Calculated properties

## MgZn5Te6 (P3m1), +1.6% biaxial strain in the (10-10) plane
r2SCAN meta-GGA results
energy relative to the unstrained structure: 4.059 meV atom⁻¹
mean in-plane stress (negative in compression): 1.361 GPa

## Au₂BaO₄ (No. 88), under uniaxial strain of +2.4% in the [001] direction
r2SCAN meta-GGA results
energy relative to the unstrained structure: 4.500 meV atom⁻¹
longitudinal stress in uniaxial tension (+) or compression (−): 3.965 GPa

## AlB₂PAs₂ (No. 44), under uniaxial strain of +3.6% in the [010] direction, other dimensions fixed
PET-OMat-S (machine-learned potential) results
energy relative to the unstrained structure: 14.15 meV atom⁻¹
longitudinal stress in uniaxial tension (+) or compression (−): 7.571 GPa

## ZnHg₂CdS₄ (No. 8), under uniaxial strain of -0.5% in the [100] direction
DFT (PBEsol) results
energy relative to the unstrained structure: 0.133 meV atom⁻¹
longitudinal stress in uniaxial tension (+) or compression (−): -0.362 GPa

## PtPdMg₂Sr₂Si₄ (No. 21), (100)-plane biaxial strain: +2.25%
PET-OMat-S (machine-learned potential) results
energy relative to the unstrained structure: 9.337 meV atom⁻¹
mean in-plane stress (negative in compression): 3.299 GPa

## Ba₂As (No. 139), (100)-plane biaxial strain: -1.5%
MACE-MPA-0 (machine-learned potential) results
energy relative to the unstrained structure: 3.359 meV atom⁻¹
mean in-plane stress (negative in compression): -0.940 GPa

## Sc2S3 (R-3c), +1.6% biaxial strain in the (11-20) plane
r2SCAN meta-GGA results
energy relative to the unstrained structure: 4.546 meV atom⁻¹
mean in-plane stress (negative in compression): 2.124 GPa

## Bi2Te2O7 (C2/m), +2% uniaxial strain along [100]
r2SCAN meta-GGA results
energy relative to the unstrained structure: 2.095 meV atom⁻¹
longitudinal stress in uniaxial tension (+) or compression (−): 2.037 GPa